DFT results

Compound & Space group & Case & Theory & Remark & Result \\
\hline
4H-SiC & P63mc & vacancy of C next to interstitial H, on the hexagonal site of C, net spin 1 μB at charge +2 and 0 μB at charge +1, in a metastable form at charge +1 & HISS & one charge is never the lowest (negative U); this method missed its lab check & transition level above valence band (+2/+1) 1.16 eV; transition level below conduction band (+2/+1) 2.52 eV \\
α-aluminium oxide & - & Si$_{Al}$ defect, M$_{tot}$ = 1 μ_B at q = -2, M$_{tot}$ = 0 μ_B at q = -3 & HISS & this method missed its lab check & transition level above valence band (-2/-3) 8.49 eV; transition level below conduction band (-2/-3) 0.95 eV \\
rhombohedral barium titanium oxide & - & N$_{i}$ defect & r²SCAN with HSE06 band edges & a lower state may be missing; the host's gap is unsure & transition level above valence band (+3/+2) 1.45 eV; transition level below conduction band (+3/+2) 2.51 eV; transition level above valence band (+2/0) 1.84 eV; transition level below conduction band (+2/0) 2.12 eV; transition level above valence band (0/-1) 2.63 eV; transition level below conduction band (0/-1) 1.33 eV \\
hafnium dioxide & Pca2$_{1}$, No. 29 & N$_{O}$ defect, 4-fold Hf-coordinated O site, mean distance 2.18 Å, total magnetic moment 0 μB for q = +7 and 1 μB for q = +6 & HISS & it has rearranged away from the named sites; one charge is never the lowest (negative U); an unsure charge correction; a lower structure may be missing; this method missed its lab check & transition level above valence band (+7/+6) 1.88 eV; transition level below conduction band (+7/+6) 5.09 eV \\
ordered Hf$_{0.5}$Zr$_{0.5}$O$_{2}$ & Pc, No. 7 & nearest-neighbor Ga$_{Hf}$–Ta$_{Hf}$ pair, ordered alloy, lowest-energy configuration for each charge state & hybrid DFT (HSE06) & its two charges lie on unlike sites or axes; not checked against measurements & transition level above valence band (-1/-2) 5.16 eV; pressure coefficient of the transition level's height above the valence band (-1/-2) 41 meV/GPa; pressure coefficient of the transition level's depth below the conduction band (-1/-2) -30 meV/GPa \\
gallium(III) nitride & - & nearest-neighbor Zn$_{Ga}$–V$_{N}$ pair, M$_{tot}$ = 0 μ_B at q = +2, M$_{tot}$ = 1 μ_B at q = +1 & HISS & one charge is never the lowest (negative U); this method missed its lab check & transition level above valence band (+2/+1) 1.43 eV; transition level below conduction band (+2/+1) 2.62 eV \\
β-gallia & C2/m, No. 12 & nearest-neighbor S$_{O}$–H$_{i}$ pair, 3-fold Ga-coordinated O site, mean distance 1.91 Å, total magnetic moment 0 μB for q = +3 and 1 μB for q = +2 & HISS & one charge is never the lowest (negative U); the pair isn't bound at some charges; this method missed its lab check & transition level above valence band (+3/+2) 2.52 eV; transition level below conduction band (+3/+2) 2.87 eV \\
monoclinic zirconium oxide & P2$_{1}$/c, No. 14 & nearest-neighbor N$_{O}$–Nb$_{Zr}$ pair, energetically preferred configuration in each charge state & DFT (r2SCAN) & its two charges lie on unlike sites or axes; not checked against measurements & transition level above valence band (0/-1) 3.65 eV; pressure coefficient of the transition level's height above the valence band (0/-1) 25 meV/GPa; pressure coefficient of the transition level's depth below the conduction band (0/-1) -24 meV/GPa \\
nitrogen substituting for oxygen in amorphous gallium zinc oxide with Ga:Zn = 2:1 & - & in place of an O atom that had two Ga neighbors at 1.82 and 1.95 Å and one Zn neighbor at 1.98 Å & DFT (r2SCAN) & a learned potential made the glass; not checked against measurements, and a related check on crystals missed; one site in one model & transition level above valence band (+1/-1) 1.32 eV \\
cubic diamond (carbon) & - & Au$_{C}$ defect, M$_{tot}$ = 3 μ_B at q = 0, M$_{tot}$ = 2 μ_B at q = -1 & DD-r²SCAN & - & transition level above valence band (0/-1) 3.66 eV; transition level below conduction band (0/-1) 1.92 eV \\
alpha-quartz silicon dioxide & - & nearest-neighbor Mg$_{Si}$–Mg$_{Si}$ pair, energetically preferred configuration in each charge state & hybrid DFT (HSE06) & not checked against measurements & transition level above valence band (-1/-2) 4.22 eV \\
wurtzite AlN & P63mc & W on Al's site, net spin 1 μB at charge +2 and 2 μB at charge +1 & hybrid DFT (HSE06) & - & transition level above valence band (+2/+1) 2.27 eV; transition level below conduction band (+2/+1) 3.32 eV \\
rhombohedral lanthanum aluminum oxide & R$\bar{3}$c, No. 167 & Li$_{La}$ defect & r²SCAN with HSE06 band edges + a polaron self-interaction correction & r2SCAN misplaces the host's 4f levels; the host's gap may be too narrow; the carriers probably lie mostly on the host's atoms & transition level above valence band (-1/-2) 0.98 eV; transition level below conduction band (-1/-2) 4.34 eV \\
beta-trisilicon tetranitride & - & nearest-neighbor Al$_{Si}$–Si$_{N}$ pair, 3-coordinate N site, mean N–Si bond length 1.73 Å, spin-only moments 1 μB (charge +3) and 0 μB (charge +2), charge +2 in a higher-lying local minimum & DFT (r2SCAN) & one charge is never the lowest (negative U); this method missed its lab check & transition level above valence band (+3/+2) 0.06 eV; transition level below conduction band (+3/+2) 4.92 eV \\
elemental silicon & - & nearest-neighbor Au$_{Si}$–Bi$_{Si}$ pair, M$_{tot}$ = 0 μ_B at q = 0, M$_{tot}$ = 1 μ_B at q = -1 & HISS & the spin is unsure; this method missed its lab check & transition level above valence band (0/-1) 0.87 eV; transition level below conduction band (0/-1) 0.56 eV \\
HfSiO4 & I41/amd & Y on Hf's site next to a vacancy of O, in its lowest form at each charge & hybrid DFT (HSE06) & the pair may not be bound; not checked against measurements & transition level above valence band (-1/-2) 6.94 eV; pressure coefficient of the transition level's height above the valence band (-1/-2) 14 meV/GPa; pressure coefficient of the transition level's depth below the conduction band (-1/-2) 10 meV/GPa \\